Simulation summary

## Li₈GeO₆ (P6₃cm), uniaxial strain ∥ [11̄00]: -0.5%
HSE06@PBE results
theoretical smallest direct gap: 5.411 eV